First-principles data

Formula, Space group, Functional, Result
La2CoIr4As3, "P-4m2, No. 115", r²SCAN, EFG asymmetry parameter η at the La site 0.53
Li3AuHg2In3, "P-62m, No. 189", r²SCAN, EFG asymmetry parameter η at the Hg site 0.00; magnitude of C_Q(Hg) 315 MHz; highest nuclear quadrupole resonance frequency of mercury 157 MHz
TaCoNiPt, "Pmmm, No. 47", r²SCAN, EFG asymmetry parameter η at the Ta site 0.30
Sr2Pt2Ge, Fdd2, r²SCAN, EFG asymmetry parameter η at the Ge site 0.42